When Sc3Rh7P4 (C2/m) is calculated with r²SCAN, the rigidity modulus is 82.9 GPa, the Young modulus is 218 GPa, the Poisson ratio (ν) is 0.31, the density is 7.93 g/cm^3, the bulk modulus is 194 GPa and the elastic anisotropy (universal index) is 0.17.
We ran r2SCAN+rVV10 on NpIn3La2Te6 (C2/m, monoclinic) and found that its shortest Np–Te distance is 3.17 Å, its shortest La–Te distance is 3.22 Å and its shortest In–Te distance is 3.39 Å.